DFT results

C<sub>10</sub>H<sub>5</sub>IO<sub>3</sub> [P-1] by r2SCAN+rVV10 => field gradient Vzz (I) 113 ×10²¹ V/m², field gradient's asymmetry (I) 0.09, quadrupole coupling size (I) 1878 MHz, highest NQR line (I) 562 MHz
Nb<sub>4</sub>TiB<sub>6</sub> [Cmmm] by DFT (r2SCAN) => field gradient Vzz (Ti) -2.22 ×10²¹ V/m², field gradient's asymmetry (Ti) 0.72, quadrupole coupling size (Ti) 13.3 MHz, highest NQR line (Ti) 2.69 MHz
GaIr<sub>3</sub>Zr<sub>2</sub> [P6<sub>3</sub>/mmc] by DFT (r2SCAN) => field gradient Vzz (Zr) 1.39 ×10²¹ V/m², field gradient's asymmetry (Zr) 0.00, quadrupole coupling size (Zr) 5.92 MHz, highest NQR line (Zr) 1.78 MHz, field gradient Vzz (Ga) -7.42 ×10²¹ V/m², field gradient's asymmetry (Ga) 0.00
Al<sub>3</sub>Ru<sub>4</sub>Cr [P4/mmm] by DFT (r2SCAN) => field gradient Vzz (Cr) -2.51 ×10²¹ V/m², field gradient's asymmetry (Cr) 0.00, quadrupole coupling size (Cr) 9.11 MHz, highest NQR line (Cr) 4.56 MHz